First-principles data

DFT (LDA) run on CuAl5 [Pmmn, orthorhombic], pressure: 3 GPa finished: mean density of states in a window of roughly ±0.4 eV centred on E_F = 0.390 states/eV per atom
GFN1-xTB (tight binding) run on Si6Ge5Sn [P3m1, trigonal], uniaxial [0001] strain of -2% finished: mean density of states in a window of roughly ±0.4 eV centred on E_F = 0.099 states/eV per atom
DFT-r2SCAN run on NaF2, 2D sheet finished: mean density of states in a window of roughly ±0.4 eV centred on E_F = 0.204 states/eV per atom
RPBE run on zirconium monogermanide [Cmcm, orthorhombic] finished: mean density of states in a window of roughly ±0.4 eV centred on E_F = 0.408 states/eV per atom
DFT-PBEsol run on TaNbC [P3m1, trigonal], P3m1 ordered phase, 40% dissimilar pairs finished: mean density of states in a window of roughly ±0.4 eV centred on E_F = 0.381 states/eV per atom
r²SCAN+D3(BJ) run on WHfS4 [P-3m1, trigonal] finished: mean density of states in a window of roughly ±0.4 eV centred on E_F = 0.105 states/eV per atom
DFT-PBEsol run on hexagonal manganese antimonide, without spin polarization finished: mean density of states in a window of roughly ±0.4 eV centred on E_F = 1.155 states/eV per atom
DFT-r2SCAN run on Fe6Co5Ni [Cmmm, orthorhombic], (001) in-plane biaxial strain of -0.5% finished: mean density of states in a window of roughly ±0.4 eV centred on E_F = 0.619 states/eV per atom, spin polarization near E_F = -57.05 %, maximum site-projected spin moment = 3.087 μ_B, strain energy = 0.394 meV/atom, average of the two in-plane principal stresses (tension taken as positive) = -1.139 GPa
DFT-PBEsol run on Rh2Co4CuAl7 [Amm2] finished: mean density of states in a window of roughly ±0.4 eV centred on E_F = 0.444 states/eV per atom
rev-vdW-DF2 run on Mo4Se3Te5 [Pm, monoclinic] (remark: doubtful: the average over energy may be far from the value at the Fermi level itself, and can even change the other way) finished: mean density of states in a window of roughly ±0.4 eV centred on E_F = 0.345 states/eV per atom
DFT (LDA) run on NbW4GeSi9 [I4mm, tetragonal] finished: mean density of states in a window of roughly ±0.4 eV centred on E_F = 0.209 states/eV per atom
PW91 run on Mo4Cr4CN7 [P3m1, trigonal], (0001) in-plane biaxial strain of +2% (remark: doubtful) finished: mean density of states in a window of roughly ±0.4 eV centred on E_F = 0.607 states/eV per atom
DFT-PBEsol run on SbAlPAs [Pmm2, orthorhombic] finished: mean density of states in a window of roughly ±0.4 eV centred on E_F = 0.276 states/eV per atom
DFT (LDA) run on Ta4PtAl11 [C222, orthorhombic] finished: mean density of states in a window of roughly ±0.4 eV centred on E_F = 0.353 states/eV per atom
RPBE run on TiV2NbO8 [Pmmm] finished: mean density of states in a window of roughly ±0.4 eV centred on E_F = 0.478 states/eV per atom, spin polarization near E_F = 81.83 %, maximum site-projected spin moment = 1.094 μ_B
RPBE run on HfTi3Nb2N6 [P3m1], at 4 GPa finished: mean density of states in a window of roughly ±0.4 eV centred on E_F = 0.416 states/eV per atom
DFT-PBEsol run on MgCoTe4 [P2_1/c, monoclinic] finished: mean density of states in a window of roughly ±0.4 eV centred on E_F = 0.446 states/eV per atom, spin polarization near E_F = 15.55 %, maximum site-projected spin moment = 0.589 μ_B
DFT-r2SCAN run on gallium antimonide [Pa-3, cubic], pressure: 2 GPa finished: mean density of states in a window of roughly ±0.4 eV centred on E_F = 0.136 states/eV per atom, enthalpy difference with respect to the R-3m structure = -397.9 meV/atom
DFT-r2SCAN run on TaWMo2N2 [P2_1/m, monoclinic] finished: mean density of states in a window of roughly ±0.4 eV centred on E_F = 0.311 states/eV per atom
rev-vdW-DF2 run on TiSSe [P-6m2, hexagonal], P-6m2 ordered phase, 50% dissimilar pairs (remark: doubtful) finished: mean density of states in a window of roughly ±0.4 eV centred on E_F = 0.383 states/eV per atom
DFT-r2SCAN run on Na2FeCdAs2 [P-4m2, tetragonal], FM ordering finished: mean density of states in a window of roughly ±0.4 eV centred on E_F = 0.372 states/eV per atom, spin polarization near E_F = -65.63 %, maximum site-projected spin moment = 3.287 μ_B
DFT-r2SCAN run on HfZrNb2O8 [C222, orthorhombic] (remark: doubtful) finished: mean density of states in a window of roughly ±0.4 eV centred on E_F = 0.508 states/eV per atom
vdW-DF-cx run on TiVCo2Si2 [Pmc2_1, orthorhombic] finished: mean density of states in a window of roughly ±0.4 eV centred on E_F = 0.776 states/eV per atom
LDA+U run on MoNbTi2O8 [C2/m, monoclinic], pressure: 8 GPa finished: mean density of states in a window of roughly ±0.4 eV centred on E_F = 0.234 states/eV per atom, spin polarization near E_F = 12.93 %, maximum site-projected spin moment = 1.639 μ_B